We ran r2SCAN+rVV10 on (C₄H₆O₂N₂)(C₂H₂O₄)·2H₂O in P1̄, no. 2 and found that its average volume of carbon atoms by Bader partitioning is 5.7 Å^3, its average volume of hydrogen atoms by Bader partitioning is 3.2 Å^3, its average volume of oxygen atoms by Bader partitioning is 16.9 Å^3 and its average volume of nitrogen atoms by Bader partitioning is 13.2 Å^3.